amorphous Ga2O3, 12 non-hydroxyl O atoms (those within 4 Å of the defect) at interstitial H (charge -1; as a hydroxyl; nearest metals Ga at 2.5 Å, Ga at 2.5 Å, Ga at 2.6 Å, Ga at 2.7 Å and Ga at 2.7 Å)
functional: r2SCAN meta-GGA
remark: not checked against measurements; a learned potential made the glass; metals trap two of the electrons, and in HSE06 such forms are almost never as stable as charge +1; includes a lasting rearrangement of the glass; without the cell's charged background, about 0.2 eV higher per unit of positive charge
average defect-induced change in the initial-state O 1s binding energy of the same atoms: 0.05 eV

gaseous Hf(NMe2)3, name: tris(dimethylamido)hafnium
functional: ωB97M-V without VV10//ωB97X-D3(BJ)
permanent dipole moment: 0.72 D

L10 PtCd
functional: TASK
remark: not checked against measurements
resistivity–mean free path product for transport along a, constant-λ approximation: 12.7 ×10⁻¹⁶ Ω m²
(ρ₀λ)_c, constant mean free path: 9.56 ×10⁻¹⁶ Ω m²
product of bulk resistivity and electron mean free path, averaged over current directions, with constant mean free path: 11.4 ×10⁻¹⁶ Ω m²

MoBr3⁻ formation by gas-phase elimination of atomic Cl from MoClBr3⁻
functional: ωB97M-V//ωB97X-D3(BJ)
remark: not checked against measurements
E_diss at 0 K: 3.58 eV

tetragonal (P42/nmc) HfO2 with Y on 12.5% of the cation sites and compensating vacancies on 3.12% of the O sites, clamped to the polar phase's (111) plane at +2% biaxial strain, in its own lowest orientation, one quasi-random Hf28Y4O62 cell
functional: GGA-PBEsol
remark: the same calculation in r2SCAN+rVV10 missed its lab check; the tetragonal cell is distorted, and is tetragonal only on average
⟨ε^S⟩, static relative permittivity: 37.9
static relative permittivity perpendicular to the film plane, strain held fixed, 4-fold axis inclined about 55° to the normal: 28.9
smallest principal value of εr^S (static): 26.9
intermediate principal value of the clamped static dielectric tensor: 34.2
largest principal static relative permittivity ε^S: 52.6

a-In-Zn-O (cation ratio In:Zn = 1:1), O atom (bonded to 2 In and 2 Zn; 3.31 Å from the defect) at an O vacancy (charge +2; the missing O was bonded to 1 In and 3 Zn; nearest metals Zn at 1.9 Å, In at 2.1 Å, Zn at 2.2 Å, Zn at 3.1 Å and Zn at 3.2 Å)
functional: HSE06 on r²SCAN geometries
remark: such values missed their lab check; a learned potential made the glass
nuclear quadrupole coupling constant C_Q of ¹⁷O: 3.68 MHz

CH2N* → CH2* + N* step on the Si-terminated IrSi(011) slab (axes b < a < c)
functional: rev-vdW-DF2
remark: not checked against measurements
reaction energy for separately adsorbed reactants and products: 0.74 eV

non-crystalline HfO2, reaction Hf-O + CH3OH → Hf-OCH3 + H-O of one molecule with one Hf-O bond, at one 2.2 Å bond picked as typical, with the attacked Hf bonded to 8 O, and the leaving O to 3 Hf at angles of 103° and 144° to the bond
functional: r²SCAN+rVV10
remark: barely checked against measurements; a learned potential made the glass; other bonds change too; probably about 0.2 eV too low, to judge by coupled cluster on molecules; the search is unsure in glasses with a metal; includes the molecule's move from another atom, where it may react more easily; the attacked bond doesn't fully break
energy barrier relative to the most stable pre-reaction complex at the bond: 2.06 eV

H/In0.25Ga0.75N(0001), with the reaction site excluded from the H coverage, reaction Mg(C5H5)2(g) + NH2* → NH(MgC5H5)* + C5H6(g) (exchange with a surface group; the two bonds swap partners) at a surface Ga atom, H on three top atoms in four, a neighbouring Ga bears H, 1.11 nm² cell
functional: r²SCAN+rVV10
remark: not checked against measurements; a barrierless path may exist; a higher saddle may lie on the way; one random arrangement of the alloy; the saddle covers only a later part of the step
barrier height with respect to an intermediate: 1.37 eV
ETS relative to separated reactants: -0.43 eV
activation energy of the reverse reaction starting from an intermediate: 1.13 eV
overall energy barrier including desorption (largest rise from any state to a later one): 1.90 eV

dissociation of adsorbed SiCl2F into SiClF* and Cl* on Si-terminated t-WSi2(112) (tetragonal)
functional: RPBE//rev-vdW-DF2
remark: not checked against measurements
reaction energy for separately adsorbed reactants and products: -0.14 eV

[MoO3Cl2(H2O)]²⁻ dianion in the aqueous phase, distorted octahedral, singlet
functional: ωB97M-V/SMD//B3LYP-D4 with no outer waters
Mo IAO atomic charge: 1.69 e
mean partial charge per chlorine ligand in the intrinsic atomic orbital basis: -0.73 e
IAO atomic charge averaged over the oxo O atoms: -0.77 e
IAO-derived charge of the aquo ligand: 0.07 e
IAO partial charge of the most positively charged hydrogen atom: 0.410 e

wurtzite GaN, N(i)–H(i), charge +1, spin 1/2, about C1 symmetry, nucleus: Ga with 4 N at 1.91 to 1.92 Å, 1.91 Å from the atom with the most spin
functional: HSE06 hybrid DFT
remark: the isotropic part lacks core polarization
⁶⁹Ga principal hyperfine coupling constant (smallest in magnitude): -64.8 MHz
intermediate-magnitude principal value of the ⁶⁹Ga hyperfine tensor: -66.4 MHz
largest-magnitude principal value of the ⁶⁹Ga hyperfine tensor: -71.1 MHz

HfZrO4 (space group Pc), interstitial N, polar orthorhombic phase, Hf and Zr in alternate (001) planes, charge 0, spin 1/2, about C1 symmetry, nucleus: Zr with 7 O at 2.02 to 2.25 Å and 1 N at 2.89 Å, 2.89 Å from the atom with the most spin
functional: PBEsol on HSE06 geometries
quadrupolar coupling constant of ⁹¹Zr: -25.5 MHz
N↑ − N↓ in the atom's Voronoi cell: 0.012 electrons

free-standing single layer of 1T-PtSe2 with one Pt atom missing
functional: r²SCAN+rVV10
remark: such values missed their lab check
acceptor ionization energy (0/−): 1.40 eV
(0/−) level's depth below the conduction band minimum: 0.17 eV
(0/-1) transition level referenced to vacuum: -4.55 eV

AlH(CH3)2Cl* + NiCl* → AlH(CH3)Cl* + Ni(CH3)Cl* step on the (110) surface of NiAl with mixed Al/Ni termination
functional: harmonic transition-state theory on RPBE//rev-vdW-DF2
remark: the path may rise further; only an estimate, as no saddle converged
log10(kf/s⁻¹) at 200 °C, per site at unit coverages: 6.3
log10(kf/s⁻¹) at 300 °C, per site at unit coverages: 7.4
log10(kf/s⁻¹) at 400 °C, per site at unit coverages: 8.1
base-10 logarithm of the per-site reverse rate constant in s⁻¹ at 300 °C and unit coverages: 1.7

gaseous HfCl4(NHMe2), name: tetrachloro(dimethylamine)hafnium
functional: PBE0-D3(BJ)//ωB97X-D3(BJ)
remark: not checked against measurements
VIE: 10.41 eV
adiabatic IE to a weakly bound cationic complex of fragments: 8.73 eV
vertical electron affinity (VEA): 0.33 eV
AEA: 0.70 eV
vertical detachment energy (VDE) of the anion: 1.51 eV

amorphous In-Zn oxide (In:Zn = 5:1), In atom (bonded to 4 O and 1 H; to 5 O without the defect; 1.97 Å from the defect) at an O vacancy holding two H (charge +2; as one H on metal and a hydroxyl; the missing O was bonded to 3 In; nearest metals In at 2.1 Å, In at 2.1 Å, In at 2.3 Å, In at 3.4 Å and In at 3.6 Å)
functional: HSE06 on r²SCAN geometries
remark: such values missed their lab check, which had only other elements; a learned potential made the glass; includes a lasting rearrangement of the glass
¹¹⁵In quadrupolar coupling constant C_Q: 163 MHz

Nb(NMe2)5 adsorbed on hydroxylated α-Al2O3(0001), with 15.3 bridging OH per nm², coverage 0.73 per nm², intact
functional: r²SCAN+rVV10
adsorbate net charge from Bader analysis: 0.01 e
adsorption-induced change in vacuum level, ΔE_vac: -0.05 eV

the reaction Mo(C2H5)Br3* → Mo(C2H4)Br3* + H* on Mo(110)
functional: RPBE//rev-vdW-DF2
reaction barrier measured from the adsorbed reactant: 0.83 eV

gas-phase reaction B(OSiMe3)3 → B(OSiMe3)2 + OSiMe3
functional: CCSD(T)//PBE0-D3(BJ)
remark: not checked against measurements
BDE_298: 633.1 kJ mol⁻¹

an adlayer of SiH on Si-terminated Mo5Si3(110), 1.01 nm² cell
functional: rev-vdW-DF2
remark: at best metastable in rev-vdW-DF2
eΦ at an adsorbate coverage of 17.9 per nm²: 4.63 eV
Δq_Bader per adsorbate (mean, negative for electron gain) at 17.9 nm⁻²: -0.03 e

amorphous MoO3, OH coverage 4.1 nm⁻² (native MoOx model), reaction OH* + Hacac → acac* + H2O (Hacac = acetylacetone (enol)), 1.46 nm² cell, gas at 10 Pa
functional: transition-state theory on r²SCAN+rVV10
remark: this method missed its lab check on sticking probabilities; a structure isn't fully relaxed; one patch of a glass that a learned potential made
activation energy of the reaction from the adsorbed state, from the local Arrhenius slope at 250 °C: 0.48 eV
log10 of the prefactor of the reaction from the adsorbed state in s⁻¹ at 250 °C: 12.9
common logarithm of the forward reaction rate coefficient (per second, from the adsorbed state) at 250 °C: 8.3

wurtzite GaN alloyed with Zn and Zr at 25% and 25% of the cation sites, respectively, stress-free, one quasi-random Ga24Zn12Zr12N48 cell, single domain
functional: HSE06 hybrid DFT
remark: not checked against measurements
piezoelectric coefficient e33: 2.63 C m⁻²
piezoelectric coefficient e31: -0.52 C m⁻²
piezoelectric coefficient e15: -0.24 C m⁻²
effective piezoelectric stress coefficient e31,f of a clamped film: -2.01 C m⁻²

a-In-Ga-O (cation ratio In:Ga = 1:5), H atom (neighbours Ga at 1.68 Å (which has 4 O), In at 2.01 Å (5 O); nearest O at 2.50 and 2.54 Å) at an O vacancy holding two H (charge 0; as two H on metals; the missing O was bonded to 1 In and 3 Ga; nearest metals Ga at 2.1 Å, Ga at 2.1 Å, In at 2.3 Å, Ga at 2.8 Å and In at 3.5 Å)
functional: r2SCAN meta-GGA
remark: such values missed their lab check, which had only other elements; a learned potential made the glass
²H quadrupole coupling constant C_Q: 0.079 MHz
asymmetry parameter η of the electric field gradient tensor: 0.02

In-doped layered hexagonal AlN (50% of cation sites, layers held flat), stress-free, one quasi-random Al24In24N48 cell
functional: r²SCAN+rVV10
remark: not checked against measurements
a-axis lattice parameter: 3.501 angstrom
cell length c: 4.611 angstrom

NbF3* on Si-terminated NbSi2(10-12)
functional: optB88-vdW//rev-vdW-DF2
remark: the same calculation in rev-vdW-DF2 missed its lab check; the surface itself rearranges; some starts fell apart, so it may be short-lived
adsorption energy E_ads (negative = bound): -3.42 eV
formation energy E_f with respect to solid niobium and gaseous HF and H2: -4.10 eV

MnP-type PtSi(010) with a thin melt-quenched Al2O3 cap, layer of 49 atoms per nm², mean of 2 samples, 134 Å² surface cell
functional: r2SCAN meta-GGA
remark: not checked against measurements; a learned potential made the layer
share of surface-reflected electrons that conserve k∥: 0.37
R_inter (fraction of electrons reflected into another band): 0.52

a free-standing (011) film of 8 cation layers cut from polar orthorhombic (Pca21) ZrO2, polar axis c, at +3% biaxial strain, with 1 × (OH⁻ added on the positive face and H⁺ added on the negative face) per 40 Å² cell
functional: one-shot HSE06 on r²SCAN+rVV10 orbitals and geometries
remark: this method missed its lab check; sensitive to the arrangement of H; the k-mesh can miss a band edge
ionisation potential from the bulk valence band maximum at the positively polarised face: 8.14 eV
IP (bulk VBM, P⁻ surface): 6.46 eV

polar orthorhombic (Pca21) Hf0.5Zr0.5O2 with Ca on 3.12% of the cation sites and compensating vacancies on 1.56% of the O sites, (001) film at -1% biaxial strain, one quasi-random Zr16Hf15CaO63 cell, single domain, axis 1 the long one and 3 along the polarization as counted from fluorite
functional: DFT-LDA
remark: not checked against measurements
elastic constant C11: 424 GPa
elastic constant C22: 396 GPa
elastic constant C33: 403 GPa
elastic constant C23: 145 GPa
elastic constant C13: 147 GPa
elastic constant C12: 190 GPa

model of the native oxide film on cobalt, wurtzite CoO(0001) with bridging OH at a surface density of 5.7 nm⁻², reaction BuSH → SBu* + H* (by S-H scission; BuSH = butanethiol), 1.40 nm² cell, gas at 10 Pa
functional: transition-state theory on r²SCAN+rVV10
remark: this method missed its lab check on sticking probabilities; a lower path may exist; an unconfirmed saddle; includes a rearrangement of the surface; with estimated vibrations
log10 of the prefactor of the reaction from the adsorbed state in s⁻¹ at 250 °C: 12.5
common logarithm of the forward reaction rate coefficient (per second, from the adsorbed state) at 250 °C: 10.5

gas-phase dissociative electron attachment e⁻ + AlMe2(AsH3) → AlMe(AsH3)⁻ + CH3
functional: PBE0-D3(BJ)//ωB97X-D3(BJ)
remark: not checked against measurements
thermodynamic threshold (T = 0 K): 1.92 eV

gas-phase reaction MgCl(OH) → MgCl + OH
functional: PBE0-D3(BJ)
interatomic distance from magnesium to the oxygen atom of the leaving ligand in the reactant: 1.761 angstrom
sum of Wiberg-Mayer bond orders to the leaving ligand: 0.32
inverse compliance constant of the breaking bond: 173 N/m
net Bader charge on the leaving group in the reactant: -0.88 e
electronic dissociation energy to frozen fragments: 434 kJ mol⁻¹